First-principles data

DFT-r2SCAN run on amorphous oxide of In and Zn in the atomic ratio 1:5, In atom (neighbours O at 2.08, 2.12, 2.15, 2.17, 2.33 and 2.46 Å; nearest metal Zn at 2.97 Å; 5.21 Å from the defect) at an O vacancy (charge +1; the missing O was bonded to 4 Zn; nearest metals Zn at 1.8 Å, Zn at 1.9 Å, Zn at 2.0 Å, Zn at 2.5 Å and Zn at 3.2 Å) (remark: a learned potential made the glass; this form is never the stable one in HSE06) finished: spin-up minus spin-down s-electron count in the atomic PAW sphere = 0.001 electrons, p-projected spin density integrated over the atomic PAW sphere = 0.001 electrons, local d spin magnetization in the PAW sphere = 0.001 electrons
HSE06 on r²SCAN geometries run on amorphous In-Zn oxide (In:Zn = 1:2), In atom (neighbours O at 2.08, 2.09, 2.17, 2.23 and 2.28 Å; nearest metal Zn at 3.08 Å; 2.8 Å from the defect) at interstitial H (charge 0; as H on metal; nearest metals Zn at 1.7 Å, Zn at 1.8 Å, In at 2.8 Å, Zn at 2.9 Å and Zn at 3.3 Å) (remark: a learned potential made the glass; the structure isn't a minimum in HSE06; this form is never the stable one in HSE06) finished: spin-up minus spin-down s-electron count in the atomic PAW sphere = -0.002 electrons, p-projected spin density integrated over the atomic PAW sphere = -0.002 electrons, local d spin magnetization in the PAW sphere = -0.001 electrons
DFT-r2SCAN run on amorphous form of InGaZnO4, In atom (neighbours O at 2.07, 2.10, 2.11, 2.19 and 2.61 Å; H at 2.21 Å; nearest metal Ga at 3.21 Å; 2.21 Å from the defect) at interstitial H (charge 0; as H on metal; nearest metals Zn at 1.7 Å, In at 2.2 Å, Ga at 2.7 Å, Ga at 3.1 Å and Ga at 3.2 Å) (remark: a learned potential made the glass; the structure isn't a minimum in HSE06; this form is never the stable one in HSE06) finished: spin-up minus spin-down s-electron count in the atomic PAW sphere = -0.004 electrons, p-projected spin density integrated over the atomic PAW sphere = 0.004 electrons, local d spin magnetization in the PAW sphere = 0.012 electrons
DFT-r2SCAN run on amorphous oxide of In and Ga in the atomic ratio 1:5, O atom (neighbours Ga at 1.86 Å (which has 3 O), Ga at 1.90 Å (4 O), Ga at 1.92 Å (4 O); 2.14 Å from the defect) at an O vacancy (charge +1; the missing O was bonded to 1 In and 2 Ga; nearest metals Ga at 1.7 Å, In at 1.9 Å, Ga at 2.3 Å, Ga at 3.2 Å and Ga at 3.4 Å) (remark: a learned potential made the glass; this form is never the stable one in HSE06) finished: spin-up minus spin-down s-electron count in the atomic PAW sphere = 0.008 electrons, p-projected spin density integrated over the atomic PAW sphere = 0.058 electrons